Calculated properties

crystal & symmetry & case & method & remark & result & experimental value \\
\hline
Ga1 In3 N6 Sc2 & Cm & As-for-N substitution (site 6 of 6), 1 of 24 replaced & PBEsol & - & calculated width of the largest electronic gap close to E$_F$ 0.718 eV; calculated energy gap between occupied and unoccupied states 0.718 eV & - \\
LiRaFeF6 & P312 & (11-20) surface, 8.0 Å film & HISS & - & ionization potential (IP) 9.5 eV & - \\
CuTeSe & P213 & (001) surface, 12.6 Å film & LDA & - & work function φ 5.1 eV & - \\
TaNbMo2S8 & Pmm2 & neutral Ta-on-Mo antisite (site 2 of 2), 24-atom cell & rev-vdW-DF2 & - & density of states within about 0.4 eV of the Fermi energy 0.505 states/eV per atom & - \\
Al1 C1 Mo1 Nb1 & P6$_3$mc & neutral Al vacancy, supercell of 32 atoms & PBEsol+DMFT & - & largest lasting magnetic moment of any d shell in the paramagnetic regime 0.099 Bohr magnetons; largest instantaneous d-shell moment m$_{inst}$ 1.752 Bohr magnetons & - \\
Mg3 Rh2 Y3 Zn1(10$\bar{1}$0) & P$\bar{6}$2m & 12.8 Å thick film & r²SCAN+D3(BJ) & - & surface formation energy 1.5 J m-2 & - \\
In4 Sc1 Y3 & P4/mmm & neutral In vacancy (8-fold site), 32 atoms per supercell, pure elements as reference & r²SCAN+SOC & doubtful: it includes the strain energy of another functional's geometry & energy of formation 1.4 eV & - \\
2H-VSe2 & P63/mmc & sheet, 2 layers & HLE17 & - & density of states within about 0.2 eV of the Fermi energy 0.173 states/eV per atom; spin polarization around the Fermi energy 98.18 %; maximum local spin moment 1.771 Bohr magnetons & - \\
BaZnOS & P3m1 & (11-20) surface, 6.0 Å film & HSE12 & - & calculated band gap E$_g$ 3.8 eV & bulk BaZnOS (orthorhombic): band gap 3.9 eV \\
B8 Mn1 V5 & C2 & - & SevenNet-0 (machine-learned potential) & - & atomic volume 8 A^3/atom & - \\
1T-VS$_2$ & - & - & r²SCAN & - & density of states within about 0.4 eV of the Fermi energy 0.547 states/eV per atom; spin polarization around the Fermi energy 68.41 %; maximum local spin moment 1.087 Bohr magnetons & - \\
Mg3HgS4 & Cmmm & P substituting for S (next to 2 Hg and 4 Mg), 1 in 16 & B1WC & doubtful & calculated width of the largest electronic gap close to E$_F$ 0.643 eV; net spin magnetisation per cell 0.250 Bohr magnetons; maximum local spin moment 0.058 Bohr magnetons & - \\
Fe3 Ni2 Pt2 & P$\bar{1}$ & - & PBEsol & - & a-axis length 3.597 Å; unit-cell edge length b 4.499 Å; unit-cell parameter c 5.859 Å; crystal density 13.03 g/cm3; ⟨d$_{NN}$⟩ 2.535 Å; average distance from Pt to its 12 nearest neighbors 2.598 Å & - \\
Au12 Cr1 In3 & P4/mmm & Cd-for-In substitution (site 1 of 2), 1 of 6 replaced & PBEsol & - & energy of substitution -0.1 eV & - \\
In9 Mg2 Pb1 Zr4 & P1 & dopants far apart & r²SCAN & - & shortest Pb–Pb distance 5.248 Å & - \\
In2AlNP2 & Imm2 & (100) surface, 9.4 Å film & r²SCAN & - & calculated band gap E$_g$ 1.0 eV & - \\
Cu2 Hf1 S3(010) & P2$_1$/m & 3.6 Å thick film & HISS & - & ionization potential (IP) 6.4 eV & - \\
Cu7 Si1 & Fm$\bar{3}$m & Ga-for-Si substitution, 1 of 4 replaced & HSE06 & - & density of states within about 0.4 eV of the Fermi energy 0.200 states/eV per atom & - \\
Ti2PtNiSi2 & R3m & - & HSE06 & - & calculated width of the largest electronic gap close to E$_F$ 1.282 eV; calculated energy gap between occupied and unoccupied states 1.282 eV & - \\
Pd8 Te1(110) & I4/mmm & 11.7 Å thick film & HISS & - & density of states within about 0.2 eV of the Fermi energy 0.605 states/eV per atom & - \\
Mg5 Rh6 Te1(010) & Cmmm & 13.1 Å thick film & r²SCAN & - & work function φ 4.2 eV & - \\
TaNiGa & - & (110) film, about 12 Å thick & HSE06 & - & work function φ 4.4 eV & - \\
Mg1 Tl1 Y1 & - & (10$\bar{1}$0) slab, thickness of about 13 Å, with substitution of the outermost Tl by In & PBEsol & - & work function φ 3.4 eV & - \\
Pb4SnS5 & I4/m & - & HSE06 & - & calculated min. direct gap 0.534 eV & - \\
LaCoIn5 & P4/mmm & neutral La-on-In antisite (12-fold site), 28-atom cell & HSE06 & - & density of states within about 0.4 eV of the Fermi energy 0.417 states/eV per atom & - \\
Ag1 Al5 Ti4 & P4/mmm & neutral Ti vacancy (site 2 of 2), 40 atoms per supercell, pure elements as reference & vdW-DF3-opt1 & doubtful: it includes the strain energy of another functional's geometry & energy of formation 1.8 eV & - \\
La10Ge3As3 & P-62m & Si substituting for Ge, 1 in 6 & PBEsol & - & density of states within about 0.4 eV of the Fermi energy 1.026 states/eV per atom & - \\
Mg1 Pb4 S1 Se2 Te2 & I4mm & - & r²SCAN & - & formation energy referenced to the I4mm phases of Pb$_4$MgS$_3$Se$_2$ and Pb$_4$MgTe$_3$Se$_2$ 33.77 meV atom⁻¹ & - \\
CsFe2SbP & Cmcm & - & AM05 & - & density of states within about 0.4 eV of the Fermi energy 0.882 states/eV per atom; spin polarization around the Fermi energy -53.02 %; maximum local spin moment 0.712 Bohr magnetons & - \\
RbK2BiI6 & R3 & Sr substituting for K (site 1 of 2), 1 in 8 & r²SCAN+D4 & - & calculated width of the largest electronic gap close to E$_F$ 2.944 eV; calculated energy gap between occupied and unoccupied states 0.000 eV & - \\
Ge2 Pd3 Si1 Ti3(10$\bar{1}$0) & P$\bar{6}$2m & 17.0 Å thick film & SevenNet-l3i5 (machine-learned potential) & - & surface formation energy 1.6 J m-2 & - \\
In2 Te1(100) & Cmcm & 8.7 Å thick film & r²SCAN+SOC & - & calculated band gap E$_g$ 0.0 eV & - \\